DFT results

Within harmonic transition-state theory on RPBE//rev-vdW-DF2, the reaction Ir(C2H4)2(Cp)* → Ir(C2H4)(Cp)* + C2H4* on Ir(111) precovered with 1.2 (Cp) per nm² (1.61 nm² of surface per periodic cell) (remark: no saddle was found on the path; may be too fast, as any rise to the separated fragments isn't counted) is found to have a decadic logarithm of the reactive sticking coefficient at 300 °C in the absence of blocking by the layer of -20.2.

N2O(ads) → N2(ads) + O(ads) on Mo(110) at an O precoverage of 10.7 nm⁻² (1.12 nm² of surface per periodic cell) was studied in r2SCAN+rVV10//rev-vdW-DF2 (remark: the same calculation in rev-vdW-DF2 missed its lab check on clean surfaces' barriers; the layer has a lower arrangement that the search missed; the layer rearranges into a higher form than its reference, and a lower one may exist), where its reverse barrier height, E_b,rev, from products at infinite separation on the surface equals 3.27 eV and its saddle-point energy with respect to the gaseous reactant equals -1.78 eV.

Within r2SCAN on HSE06 geometries, the point defect Fe_Mg in rocksalt magnesium oxide (charge -1, spin 3/2, about D2h symmetry) is found to have a total net spin on iron atoms of 2.84 electrons, a total net spin on magnesium atoms of -0.01 electrons and a total net spin on oxygen atoms of 0.17 electrons.

The reaction I* + H* → HI(g) (recombinative desorption) at the two atoms of one dimer (Si-I and Si-H) on (001)-oriented Si with an otherwise Cl-saturated 2×1 surface reconstruction (calculated in a cell of 2.36 square nanometers) was studied in rev-vdW-DF2//r2SCAN+rVV10 (remark: not checked against measurements), where its energy of the separated products relative to the initial state equals 2.88 eV, its E_adsorbed products − E_reactants, before desorption equals 2.08 eV and its gaseous product desorption energy equals 0.80 eV.

Within HSE06, the point defect N_S in 2H-tungsten disulfide (2H polytype, at the measured lattice, charge 0, C3v symmetry, local vibrational mode: the 2nd highest of 3, 2-fold degenerate) is found to have a harmonic vibrational frequency of 602 cm^-1.

Within PBEsol, the band of the O-H stretch of OH bonded to Ga and Si (one mode per cell) at the reacting site after the step Ga-O-H* + HfCl4 → Ga-O-HfCl3* + HCl (earlier: GaMe3 binds at O-H and loses Me as CH4, then H2O replaces the grafted group's Me with OH, releasing CH4 (twice)) on (101) surface of α-cristobalite SiO2 with 4.9 Q³ silanols/nm² (cell covering 1.6 square nanometres) (remark: another conformer than in r2SCAN+rVV10; the product may have lower forms) is found to have an avg. bond length (stretching bonds) of 0.979 Å.

C on O's site next to interstitial H in HfZrO4 in Pc (on the O site with 2 Hf + 1 Zr neighbours at a mean 2.11 Å, net spin 1 μB at charge +2 and 0 μB at charge +1, in a metastable form at charge +1) was studied in r2SCAN + one-dimensional multiphonon theory with HSE06 coupling (remark: it has rearranged away from the named sites; one charge is never the lowest (negative U); the host also self-traps holes; depends on where the coupling is taken; such values missed their lab check badly, and real capture can be far faster), where its direct non-radiative multiphonon capture cross-section for holes at room temperature, defect initially in charge state +1 equals 7.9e-18 cm².

Y diffusion by exchange with a vacancy in cobalt disilicide in Fm-3m, #225 (occupying the Co lattice site, associated with a missing Co atom) was studied in r2SCAN (remark: not checked against measurements; the host rearranges differently round the pair and the lone vacancy; in the lowest pair an atom of Si has filled the Co vacancy and left its own site empty), where its vacancy–solute binding energy, positive for attraction equals 1.66 eV.

Within HSE06 on r2SCAN geometries, a Ga atom (neighbours O at 1.80, 1.80, 1.82 and 1.90 Å; nearest metal Ga at 2.82 Å; 3.75 Å from the defect) at an O vacancy (charge +2; the missing O was bonded to 4 Ga; nearest metals Ga at 2.2 Å, Ga at 2.3 Å, Ga at 3.1 Å, Ga at 3.1 Å and Ga at 3.1 Å) in amorphous InGaO_x (In/Ga = 1/5) (remark: such values missed their lab check; a learned potential made the glass; includes a lasting rearrangement of the glass) is found to have a gallium-71 quadrupolar coupling C_Q of 27.0 MHz and a η (EFG) of 0.71.

Within r2SCAN on r2SCAN+rVV10 geometries, one He atom in LaAlO3 in the amorphous state (at one cell's bottleneck, in a ring of 2 Al, 2 La and 4 O atoms, centred 1.83 Å from the nearest atom of the undisturbed glass, closest contact He to O 2.09 Å) (remark: not checked against measurements; a learned potential made the glass; the top is approximate, as no saddle converged) is found to have a permeation barrier (highest point on the lowest-barrier path through the glass, relative to the free gas) of 1.46 eV and a diffusion barrier (highest point on the lowest-barrier path through the glass, relative to the lowest-energy site) of 1.23 eV.

the reaction Ru(MeCp)2* → Ru(cyclo[C(CH2)CHCHCHCH])(MeCp)* + H* on Ru(0001) precovered with 1.3 (MeCp) per nm² (1.59 nm² of surface per periodic cell) was studied in harmonic transition-state theory on optB88-vdW//rev-vdW-DF2 (remark: the same calculation in rev-vdW-DF2 missed its lab check on clean surfaces' barriers; may be too fast, as any rise to the separated fragments isn't counted), where its lg(k_fwd/s⁻¹) at 200 °C equals 6.4, its lg(k_fwd/s⁻¹) at 300 °C equals 7.6 and its lg(k_fwd/s⁻¹) at 400 °C equals 8.5.

Within r2SCAN with semicore states, an O atom (bonded to 3 In and 1 Ga at 2.00 to 2.31 Å) in amorphous 3:1:1 indium-gallium-zinc oxide (defect-free quenched configuration #7) (remark: such values missed their lab check; a learned potential made the glass) is found to have a ¹⁷O quadrupole coupling constant (C_Q) of -2.00 MHz.

Within HSE06, interstitial H near the interface of SiO2 on Si(001) (model 2) (1.2 Å into the Si from interface 1, bonded to 2 Si at charge +1, bonded to 1 O at charge -1) (remark: one site in one model; the H stays a proton, with its electrons on the stack's own atoms; this method missed its lab check) is found to have a spacing of the (q/q−1) and (q+1/q) charge transition levels, U_eff = ε(q/q−1) − ε(q+1/q), at q = 0 of 0.27 eV.

Within RPBE//rev-vdW-DF2, Al(iPr-amd)(C2H5) adsorbed on Al/Cu-terminated θ-CuAl2(101) (iPr-amd: N,N'-diisopropylacetamidinate) (remark: the same calculation in rev-vdW-DF2 missed its lab check) is found to have an E_f (vs. Al(s), CH4(g), NH3(g), H2(g)) of 9.34 eV.

Within ωB97X-D3(BJ), gaseous Co(SiCl3)(CO)3 is found to have a molecular dipole moment of 1.16 D.

aqueous Ga-O scission with the HF/H3O⁺ pair as the etchant (Ga(OH)F(H2O)-OGa(OH)2(H2O) cluster for Ga2O3) (microsolvated by 3 additional H2O, c(preassociated etchant) = 1 mol/L, entering ligand first adds to the metal center) was studied in LC-ωPBE-D3(BJ)/SMD//B3LYP-D4 (remark: this method missed its lab check; includes the metal's uptake of water; the metal may hold too few waters; forms with a further bridge, which can be much lower, were left out), where its free energy of the product complex with respect to the isolated reactants at 25 °C equals -50.5 kJ/mol.

an individual Cr atom on the (110) surface of Rh was studied in PBEsol, where its closest Rh separation at the diffusion saddle point (lowest-barrier hop) equals 2.25 Å, its height above the topmost atom of the clean surface at the saddle point of the lowest-barrier hop equals 0.99 Å, its net Bader charge at the saddle point of the lowest-energy hopping path equals 0.73 e and its magnitude of the adatom's Hirshfeld magnetic moment (spin only) at the easiest hop's transition state equals 2.58 Bohr magnetons.

Within LDA, wurtzite Al0.75Sc0.25N doped with Hf (6.25% of cation sites), charge-compensated by cation vacancies (2.08% of cation sites) ((0001) epitaxial film, biaxial strain of -1%, alloy modelled by one Al32Sc12Hf3N48 SQS, spatially uniform P reversal passing through hexagonal BN-like layers) (remark: the same calculation in r2SCAN+rVV10 missed its lab check; real films switch at far lower fields) is found to have a theoretical intrinsic coercivity from the steepest slope of the polarization-reversal path, forward of 21.0 MV/cm and a homogeneous-switching coercive field from the path's steepest slope, backward of 20.5 MV/cm.

An O atom (bonded to 2 Ga and 1 Zn; 3.02 Å from the defect) at an O vacancy with one H 2.3 Å away (charge -1; as H on metal; the missing O was bonded to 1 Ga and 3 Zn; the metals nearest to the vacant site are Ga at 1.5 Å, Zn at 1.7 Å, Zn at 1.7 Å, Zn at 2.6 Å and In at 3.4 Å) in amorphous 1:3:6 indium-gallium-zinc oxide was studied in LAK on r2SCAN geometries (remark: such values missed their lab check; a learned potential made the glass; metals trap two of the electrons, and in HSE06 such forms are almost never as stable as charge +1), where its ¹⁷O quadrupole coupling constant (C_Q) equals 4.34 MHz.

An isolated 0.97 nm thick (010) slab of hafnium disilicide in Cmcm, #63 (6 atomic layers thick, Si surface and Hf subsurface layers on each side, 2.10 Å apart before relaxation) was studied in r2SCAN, where its density of states at the Fermi level equals 0.637 states/(eV atom).

A Zn atom (bonded to 4 O; 2.71 Å from the defect) at an O vacancy with one H 2.2 Å away (charge -1; as H on metal; the missing O was bonded to 1 Ga and 2 Zn; the metals nearest to the vacant site are Zn at 1.6 Å, Ga at 1.7 Å, Zn at 1.7 Å, Zn at 2.7 Å and Zn at 3.3 Å) in InGaZnO4 in the amorphous state was studied in r2SCAN (remark: not checked against measurements; a learned potential made the glass; it may ionize in a larger cell; metals trap two of the electrons, and in HSE06 such forms are almost never as stable as charge +1; without the cell's charged background, about 0.2 eV higher per unit of positive charge; with the core hole its sign may differ), where its ΔE_B(Zn 1s, initial state) with respect to the pristine-film Zn average equals 0.18 eV and its defect-induced initial-state shift in the Zn 1s binding energy of the same atom equals 0.25 eV.

A Zn atom (bonded to 4 O; 2.60 Å from the defect) at an O vacancy (charge 0; the missing O was bonded to 2 Ga and 1 Zn; nearest metals Ga at 1.3 Å, Ga at 1.5 Å, Zn at 2.6 Å, Zn at 3.1 Å and Zn at 3.1 Å) in amorphous GaZnO_x (Ga/Zn = 1/5) was studied in r2SCAN (remark: not checked against measurements; a learned potential made the glass; with the core hole its sign may differ), where its ΔE_B(Zn 1s, initial state) with respect to the pristine-film Zn average equals 0.14 eV and its defect-induced initial-state shift in the Zn 1s binding energy of the same atom equals 0.11 eV.

One impact of a neutral 35 eV Ar atom on bare TiN(100) (incident along the normal, aimed at a point 0.1 Å from the highest atom, which is N, on a line that passes 0.10 Å from N at the top and 0.10 Å from Ti 2.2 Å below the top, slab at 0 K, depths below the host's highest atom, negative above it) was studied in r2SCAN molecular dynamics (remark: one trajectory, not a mean), where its increase in potential energy at t = 1 fs equals -0.03 eV, its increase in potential energy at t = 6 fs equals 0.10 eV, its increase in potential energy at t = 11 fs equals 1.25 eV, its increase in potential energy at t = 16.3 fs equals 6.81 eV, its increase in potential energy at t = 22.6 fs equals 14.29 eV and its increase in potential energy at t = 25.4 fs equals 17.77 eV.

the wet-etch step in which HF in water breaks the Ge-O bond of Ge(OH)3-OSiH3 (cluster model of the oxide formed on SiGe) (1 M etchant, 2 more waters treated explicitly, associative channel) was studied in ωB97M-V/SMD//B3LYP-D4 (remark: this method missed its lab check), where its complexation free energy at 25 °C (reactant complex minus separated reactants) equals 24.8 kJ/mol, its Gibbs energy of activation for TS1 measured from the separated reactants (Ge-F formation and H transfer, 25 °C) equals 36.0 kJ/mol, its ΔG(INT1, adduct) at 25 °C relative to separated reactants equals 29.5 kJ/mol, its ΔG(separated reactants → adduct Int2) at 25 °C equals 21.8 kJ/mol, its free energy of the third transition state (Ge-O bond breaking) with respect to the isolated reactants at 25 °C equals 26.2 kJ/mol and its free energy of the product complex with respect to the isolated reactants at 25 °C equals 22.3 kJ/mol.